* FePtPdNi in I-4m2, neutral Pt-on-Pd antisite, 32-atom cell: DFT (r2SCAN) mean outward shift of the defect site's first shell of neighbours 0.001 Å, largest shift of a host atom 0.022 Å
* tetragonal La2SnGe2 in P4/mbm, No. 127, neutral lanthanum-on-tin antisite defect, supercell size: 30 atoms: r2SCAN+D3(BJ)-ATM density of states within about 0.4 eV of the Fermi level 0.497 states/eV per atom
* orthorhombic TiNb2V2B6 in Cmmm, No. 65, tantalum substituting for niobium, substitution level 1/8: DFT (PBEsol) density of states within about 0.4 eV of the Fermi level 0.260 states/eV per atom
* K2SnBr4 in C2/m, (100) surface, 12.4 Å film: DFT (r2SCAN) electron affinity 3.33 eV